{"formula": "polar orthorhombic (Pca21) Hf0.5Zr0.5O2 with Cd on 9.38% of the cation sites and compensating vacancies on 4.69% of the O sites", "case": "fully relaxed, one Zr15Hf14Cd3O61 special quasirandom structure (SQS), single-domain, x_1 along the long axis and x_3 along P, with P referenced to fluorite", "xc": "PBEsol", "remark": "not checked against measurements; the polar phase is strongly distorted; a more distorted form of the stress-free polar phase is lower; functionals disagree widely", "piezoelectric stress coefficient e33 [C m⁻²]": -0.34}
{"formula": "aqueous conversion of [Ta(C7H3NO4)(OH)3(H2O)] (pentagonal bipyramidal, singlet, ligand bound by 2 carboxyl O and 1 ring N) to [TaO(C7H3NO4)(OH)(H2O)] (octahedral, singlet, ligand bound by 2 carboxyl O and 1 ring N)", "case": "balanced by liquid water; ligand, in any protonation state: dipicolinate", "xc": "LC-ωPBE-D3(BJ)/SMD//B3LYP-D4 with no outer waters", "remark": "not checked against measurements", "standard Gibbs free energy change at 25 °C [kJ/mol]": 22.5}
{"formula": "a-InGaO (In:Ga = 1:1)", "case": "In atom (bonded to 5 O and 1 H; to 6 O without the defect; 2.03 Å from the defect) at interstitial H (charge -1; as H on metal; nearest metals Ga at 1.7 Å, In at 2.0 Å, In at 2.7 Å, Ga at 3.0 Å and In at 3.6 Å)", "xc": "r2SCAN", "remark": "not checked against measurements; a learned potential made the glass; usually not the lowest form at this charge; without the cell's charged background, about 0.2 eV higher per unit of positive charge; with the core hole its sign may differ", "initial-state ΔBE(In 1s) vs. the In mean in the defect-free film [eV]": 0.57, "initial-state contribution to the In 1s binding energy shift, referenced to the same atom with no defect present [eV]": 0.47}
{"formula": "single Pt adatom on clean InP(110)", "xc": "rev-vdW-DF2", "remark": "the same calculation in r2SCAN+rVV10 missed its lab check on barriers; the adatom is metastable, as it's lower once it enters or rearranges the surface; it may sink or react before it hops", "Ea for hopping along the fast-diffusion direction [eV]": 0.652, "hopping diffusion barrier E_hop along the next-easiest direction after the easiest [eV]": 1.132}
{"formula": "amorphous Ga-Zn oxide (Ga:Zn = 1:5)", "case": "O atom (bonded to 4 Zn; 3.07 Å from the defect) at an O vacancy holding one H (charge +1; as H on metal; the missing O was bonded to 1 Ga and 3 Zn; nearest metals Zn at 1.5 Å, Zn at 2.1 Å, Zn at 2.1 Å, Ga at 2.4 Å and Zn at 3.4 Å)", "xc": "r2SCAN", "remark": "such values missed their lab check; a learned potential made the glass", "¹⁷O quadrupolar coupling constant C_Q [MHz]": 2.24, "asymmetry parameter of the nuclear quadrupole interaction": 0.47}
{"formula": "the aqueous reaction HCl + GeF(OH)2(OSiH3) → SiH3(OH) + GeFCl(OH)2", "case": "undissociated molecules at 1 mol/L in pure water, no explicit solvent", "xc": "PBE0-D3(BJ)/SMD//B3LYP-D4", "remark": "checked against only a few measurements", "reaction Gibbs energy ΔrG at 25 °C [kJ/mol]": -29.5}
{"formula": "ferroelectric orthorhombic (Pca2_1) HfO2(111) sandwiched between short-circuited N-terminated VN(111) electrodes", "case": "6 cation planes thick, rock-salt VN strained to fit the film, abrupt single-domain model, polarization counted from cubic fluorite, at the interface that the polarization points away from", "xc": "r2SCAN+rVV10", "remark": "not checked against measurements; the electrode is strained by up to 7.3%; an electrode reconstructed", "number of contacts from film O to electrode V, normalized by interface area [per nm²]": 4.5, "min. contact length (film O to electrode V) [Å]": 1.84, "average length of interfacial contacts between O atoms of the film and V atoms of the electrode [Å]": 1.94, "number of contacts from film Hf to electrode N, normalized by interface area [per nm²]": 2.2, "min. contact length (film Hf to electrode N) [Å]": 2.82, "average length of interfacial contacts between Hf atoms of the film and N atoms of the electrode [Å]": 2.82}
{"formula": "amorphous In-Ga-Zn oxide (In:Ga:Zn = 5:1:3)", "case": "24 Zn atoms, defect-free, quenched sample 1", "xc": "r2SCAN", "remark": "not checked against measurements; a learned potential made the glass", "site-to-site standard deviation of the initial-state zinc 1s core-level shift [eV]": 0.31, "lowest Zn 1s binding energy relative to the mean over Zn atoms (initial state) [eV]": -0.42, "highest Zn 1s binding energy shift from the atoms' average in the initial-state approximation [eV]": 0.96}
{"formula": "an isolated pair of neutral Y and Cs atoms", "case": "lowest electronic state found, relative to the separate atoms", "xc": "scalar-relativistic MP2", "remark": "not checked against measurements", "interaction potential at an internuclear distance of 0.8 Å [eV]": 635.7, "interaction potential at an internuclear distance of 0.9 Å [eV]": 412.3, "interaction potential at an internuclear distance of 1 Å [eV]": 279.8, "interaction potential at an internuclear distance of 1.1 Å [eV]": 193.9, "interaction potential at an internuclear distance of 1.2 Å [eV]": 135.5, "interaction potential at an internuclear distance of 1.3 Å [eV]": 96.49}
{"formula": "hydroxylated monoclinic HfO2(-111) surface (2.3 terminal OH/nm², 2.3 bridging OH/nm²)", "case": "N atom (in C8H21HfN2O; bonded to 2 C and Hf) of the adsorbed product of the step O-Hf(NEt2)3* + H2O → O-Hf(NEt2)2(OH)* + HNEt2 (earlier: Hf(NEt2)4 binds at O-H and loses NEt2 as HNEt2), coverage = 0.76/nm2", "xc": "PBEsol ΔSCF on r2SCAN+rVV10 geometries", "remark": "not checked against measurements; the product may have lower forms", "core-level N 1s binding-energy shift (relative to N bonded to 2 C and Hf in gaseous Hf(NEt2)4) [eV]": 0.09}
{"formula": "clean (0001) surface of ruthenium", "case": "surface Ru atom (bonded to H and 9 Ru; level with the adsorbate-free surface's top heavy atom; one of 4 alike) beside reacted SiH3 (split into SiH (on Ru) and 2 × H (on Ru)), coverage = 0.99/nm2", "xc": "PBEsol ΔSCF on r2SCAN+rVV10 geometries", "remark": "its lab check passed, but had no case like this; other products may be lower", "Ru 3d5/2 BE (vs. EF, one-point calibration to experiment) [eV]": 279.67, "Ru 3d5/2 relative binding energy (substrate line set to zero) [eV]": -0.32}
{"formula": "zb-AlN:B with B on 25% of cation sites", "case": "relaxed lattice parameters and positions (zero stress), one Al36B12N48 SQS, no configurational averaging", "xc": "HSE06 on r2SCAN+rVV10 geometries", "remark": "not checked against measurements", "ΔE relative to wurtzite [meV per formula unit]": 112.7}
{"formula": "baddeleyite (zirconia)", "case": "substitutional Sr on the Zr site (SrZr), charge -2, atom: O with 2 Zr at 1.95 to 2.06 Å and 1 Sr at 2.30 Å, 2.3 Å from the defect", "xc": "PBEsol ΔSCF on r2SCAN geometries", "remark": "such values missed their lab check", "O 1s XPS chemical shift vs. the equivalent site in the defect-free crystal [eV]": -0.84, "ΔEB(O 1s) relative to the perfect-crystal O site average [eV]": -1.07}
{"formula": "non-crystalline InGaZnO4", "case": "O atom (bonded to 3 In; 3.77 Å from the defect) at interstitial H (charge -1; as a hydroxyl; nearest metals Ga at 2.3 Å, In at 2.8 Å, In at 2.9 Å, In at 3.2 Å and In at 3.3 Å)", "xc": "r2SCAN", "remark": "such values missed their lab check; a learned potential made the glass; it may ionize in a larger cell; metals trap two of the electrons, and in HSE06 such forms are almost never as stable as charge +1", "¹⁷O quadrupolar coupling constant C_Q [MHz]": 4.91, "asymmetry parameter of the nuclear quadrupole interaction": 0.43}
{"formula": "surface-fluorinated α-Al2O3(0001), 10.2 F nm⁻²", "case": "ligand transfer F* + SiCl4 → Cl* + SiFCl3, which hands Cl to a top Al atom (originally bonded to 2 O and 2 F), cell area 1.37 nm²", "xc": "r2SCAN+rVV10", "remark": "this method missed its lab check on barriers; the starting site has a lower form", "activation energy from the adsorbed state [eV]": 0.49, "relative energy of the transition state, with the separated reactants as zero [eV]": 0.10, "backward barrier from the adsorbed product state [eV]": 0.98, "overall activation barrier including product desorption (maximum energy increase from any state to a subsequent one) [eV]": 0.53}
{"formula": "nickel adatom on free-standing monolayer hexagonal BN", "xc": "rev-vdW-DF2", "favoured charge state q for EF in the middle of the gap [e]": 0.00}